Computed values

Li2FeCoAs2 (P-4m2), double counting: fixed, bands: r2scan, kelvin: 600, wavelength: 5000 by r²SCAN+DMFT at 600 K with no U on the anions and a fixed double counting, paramagnetic, from the conductivity under 0.5 eV => plasma energy of the conductivity under 0.5 eV by DMFT 2.81 eV
TiNbO4 (I-4m2), double counting: following, bands: r2scan, kelvin: 600, wavelength: 633 by r²SCAN+DMFT at 600 K with no U on the anions, paramagnetic, from the conductivity under 0.5 eV => plasma energy of the conductivity under 0.5 eV by DMFT 2.45 eV
Co6AlGe (P4/mmm) by r²SCAN+DMFT at 600 K with a fixed double counting, paramagnetic, from the conductivity under 0.5 eV => plasma energy of the conductivity under 0.5 eV by DMFT 3.80 eV
Sc2NbN3 (I4/mmm), double counting: following, bands: r2scan, kelvin: 600, wavelength: 633 by r²SCAN+DMFT at 600 K with no U on the anions, paramagnetic, from the conductivity under 0.5 eV => plasma energy of the conductivity under 0.5 eV by DMFT 5.77 eV
ZnMn4Fe3N8 (P-4m2), double counting: fixed, bands: r2scan, kelvin: 600, wavelength: 5000 by r²SCAN+DMFT at 600 K with no U on the anions and a fixed double counting, paramagnetic, from the conductivity under 0.5 eV => plasma energy of the conductivity under 0.5 eV by DMFT 3.78 eV
Ti4O3N (Pm-3m) by r²SCAN+DMFT at 600 K with no U on the anions, paramagnetic, from the conductivity under 0.5 eV => plasma energy of the conductivity under 0.5 eV by DMFT 7.22 eV
DyFeB4 (Pbam), double counting: fixed, bands: r2scan, kelvin: 600, wavelength: 5000 by r²SCAN+DMFT at 600 K with a fixed double counting, paramagnetic, from the conductivity under 0.5 eV => plasma energy of the conductivity under 0.5 eV by DMFT 3.23 eV
Zn3Ti4N7 (R3), double counting: following, bands: r2scan, kelvin: 600, wavelength: 5000 by r²SCAN+DMFT at 600 K with no U on the anions, paramagnetic, from the conductivity under 0.5 eV => plasma energy of the conductivity under 0.5 eV by DMFT 1.83 eV
TaMn (Pm-3m), double counting: fixed, bands: r2scan, kelvin: 600, wavelength: 5000 by r²SCAN+DMFT at 600 K with a fixed double counting, paramagnetic, from the conductivity under 0.5 eV => plasma energy of the conductivity under 0.5 eV by DMFT 4.50 eV
CrFe2B12 (Pnnm), double counting: fixed, bands: r2scan, kelvin: 600, wavelength: 5000 by r²SCAN+DMFT at 600 K with a fixed double counting, paramagnetic, from the conductivity under 0.5 eV => plasma energy of the conductivity under 0.5 eV by DMFT 2.94 eV
CdNi2O4 (R-3m), double counting: following, bands: r2scan, kelvin: 600, wavelength: 5000 by r²SCAN+DMFT at 600 K with no U on the anions, paramagnetic, from the conductivity under 0.5 eV => plasma energy of the conductivity under 0.5 eV by DMFT 2.05 eV
Sc7Hf2TaN10 (P2/m), double counting: following, bands: r2scan, kelvin: 600, wavelength: 633 by r²SCAN+DMFT at 600 K with no U on the anions, paramagnetic, from the conductivity under 0.5 eV => plasma energy of the conductivity under 0.5 eV by DMFT 5.21 eV
Zn6Mn5Ge3N14 (P3), double counting: following, bands: r2scan, kelvin: 600, wavelength: 5000 by r²SCAN+DMFT at 600 K with no U on the anions, paramagnetic, from the conductivity under 0.5 eV => plasma energy of the conductivity under 0.5 eV by DMFT 1.94 eV
ScTi2N3 (C2/m) by r²SCAN+DMFT at 600 K with no U on the anions, paramagnetic, from the conductivity under 0.5 eV => plasma energy of the conductivity under 0.5 eV by DMFT 5.93 eV
Re2IrB6 (Cmcm), double counting: fixed, kelvin: 600, wavelength: 633 by r²SCAN+DMFT at 600 K with a fixed double counting, paramagnetic, from the conductivity under 0.5 eV => plasma energy of the conductivity under 0.5 eV by DMFT 4.69 eV
Cr3O5 (C2/c), double counting: following, bands: r2scan, kelvin: 600, wavelength: 633 by r²SCAN+DMFT at 600 K with no U on the anions, paramagnetic, from the conductivity under 0.5 eV => plasma energy of the conductivity under 0.5 eV by DMFT 1.54 eV
Sc2TiN3 (P-3m1), double counting: following, bands: r2scan, kelvin: 600, wavelength: 633 by r²SCAN+DMFT at 600 K with no U on the anions, paramagnetic, from the conductivity under 0.5 eV => plasma energy of the conductivity under 0.5 eV by DMFT 4.31 eV
FeAl2Si (P4_2/mnm), double counting: fixed, bands: r2scan, kelvin: 600, wavelength: 5000 by r²SCAN+DMFT at 600 K with a fixed double counting, paramagnetic, from the conductivity under 0.5 eV => plasma energy of the conductivity under 0.5 eV by DMFT 3.49 eV
LiMgMn2GeAs (P4mm), double counting: fixed, bands: r2scan, kelvin: 600, wavelength: 5000 by r²SCAN+DMFT at 600 K with no U on the anions and a fixed double counting, paramagnetic, from the conductivity under 0.5 eV => plasma energy of the conductivity under 0.5 eV by DMFT 2.48 eV
LiPdCrO4 (Imma) by r²SCAN+DMFT at 600 K with no U on the anions, paramagnetic, from the conductivity under 0.5 eV => plasma energy of the conductivity under 0.5 eV by DMFT 1.75 eV
Mn2NH (R-3m), double counting: fixed, bands: r2scan, kelvin: 600, wavelength: 5000 by r²SCAN+DMFT at 600 K with no U on the anions and a fixed double counting, paramagnetic, from the conductivity under 0.5 eV => plasma energy of the conductivity under 0.5 eV by DMFT 3.72 eV
KCo2Ge2 (I4/mmm), double counting: fixed, bands: r2scan, kelvin: 600, wavelength: 5000 by r²SCAN+DMFT at 600 K with a fixed double counting, paramagnetic, from the conductivity under 0.5 eV => plasma energy of the conductivity under 0.5 eV by DMFT 3.10 eV
Ti2NbO6 (I4_1/amd), double counting: following, bands: r2scan, kelvin: 600, wavelength: 633 by r²SCAN+DMFT at 600 K with no U on the anions, paramagnetic, from the conductivity under 0.5 eV => plasma energy of the conductivity under 0.5 eV by DMFT 2.40 eV
TiTaO4 (Cmmm), double counting: following, bands: r2scan, kelvin: 600, wavelength: 5000 by r²SCAN+DMFT at 600 K with no U on the anions, paramagnetic, from the conductivity under 0.5 eV => plasma energy of the conductivity under 0.5 eV by DMFT 3.00 eV
HfTi3N5 (C2/m) by r²SCAN+DMFT at 600 K with no U on the anions, paramagnetic, from the conductivity under 0.5 eV => plasma energy of the conductivity under 0.5 eV by DMFT 2.90 eV
CoFeN2 (P-4m2), double counting: fixed, bands: r2scan, kelvin: 600, wavelength: 5000 by r²SCAN+DMFT at 600 K with no U on the anions and a fixed double counting, paramagnetic, from the conductivity under 0.5 eV => plasma energy of the conductivity under 0.5 eV by DMFT 5.47 eV
Mn3Fe2N3 (I4/mmm), double counting: fixed, bands: r2scan, kelvin: 600, wavelength: 5000 by r²SCAN+DMFT at 600 K with no U on the anions and a fixed double counting, paramagnetic, from the conductivity under 0.5 eV => plasma energy of the conductivity under 0.5 eV by DMFT 3.92 eV
corundum-type V2O3 (R-3c), double counting: following, bands: r2scan, kelvin: 600, wavelength: 633 by r²SCAN+DMFT at 600 K with no U on the anions, paramagnetic, from the conductivity under 0.5 eV => plasma energy of the conductivity under 0.5 eV by DMFT 2.90 eV
CuNi2O4 (Fd-3m) by r²SCAN+DMFT at 600 K with no U on the anions, paramagnetic, from the conductivity under 0.5 eV => plasma energy of the conductivity under 0.5 eV by DMFT 2.88 eV
copper manganese arsenide (MnCuAs) (Pnma), double counting: fixed, bands: r2scan, kelvin: 600, wavelength: 5000 by r²SCAN+DMFT at 600 K with no U on the anions and a fixed double counting, paramagnetic, from the conductivity under 0.5 eV (remark: as a metal, which may be false) => plasma energy of the conductivity under 0.5 eV by DMFT 2.80 eV
Fe2Al3Te2 (P2/m), double counting: fixed, bands: r2scan, kelvin: 600, wavelength: 5000 by r²SCAN+DMFT at 600 K with no U on the anions and a fixed double counting, paramagnetic, from the conductivity under 0.5 eV => plasma energy of the conductivity under 0.5 eV by DMFT 2.36 eV
CoGa2 (P4/mmm), u: 4.0, double counting: fixed, kelvin: 600, wavelength: 555 by r²SCAN+DMFT at 600 K with U = 4 eV and a fixed double counting, paramagnetic, from the conductivity under 0.5 eV => plasma energy of the conductivity under 0.5 eV by DMFT 5.46 eV